Computed values

## HfSnPtSe6 (space group R3), +2.4% biaxial strain in the (0001) plane
rVV10 results
remark: without LO-TO splitting
highest-frequency Γ mode without LO–TO splitting: 197 cm-1

## LiScAuAl (space group F-43m, #216)
PET-OMat-S (machine-learned potential) results
remark: without LO-TO splitting
highest-frequency Γ mode without LO–TO splitting: 363 cm-1